magnesium aluminate (MgAl2O4) in R3m | r2SCAN + spin-orbit coupling | valence spin splitting 0.00 meV | conduction spin splitting 0.00 meV
Nb2Rb3S11 in P2_1/c | r2SCAN + spin-orbit coupling | valence spin splitting 0.00 meV | valence spin splitting coefficient α 0.00 eV Å | conduction spin splitting 0.00 meV | conduction spin splitting coefficient α 0.00 eV Å
hollandite TiO2 in I4/m | r2SCAN + spin-orbit coupling | valence spin splitting 0.00 meV | valence spin splitting coefficient α 0.00 eV Å | conduction spin splitting 0.00 meV | conduction spin splitting coefficient α 0.00 eV Å
magnesium pyrosulfate (MgS2O7) in P-1 | r2SCAN + spin-orbit coupling | valence spin splitting 0.00 meV | valence spin splitting coefficient α 0.00 eV Å | conduction spin splitting 0.00 meV | conduction spin splitting coefficient α 0.00 eV Å
CsNpO6Pb in Imma | r2SCAN + spin-orbit coupling | valence spin splitting 0.00 meV | valence spin splitting coefficient α 0.00 eV Å | conduction spin splitting 0.00 meV | conduction spin splitting coefficient α 0.00 eV Å
Ba5OS4 in I4 | r2SCAN + spin-orbit coupling | valence spin splitting 0.00 meV | conduction spin splitting 0.00 meV
CeF8Na2Sr in I-4m2 | r2SCAN + spin-orbit coupling | valence spin splitting 0.00 meV | conduction spin splitting 0.00 meV
F4SnZn in P-1 | r2SCAN + spin-orbit coupling | valence spin splitting 0.00 meV | valence spin splitting coefficient α 0.00 eV Å | conduction spin splitting 0.00 meV | conduction spin splitting coefficient α 0.00 eV Å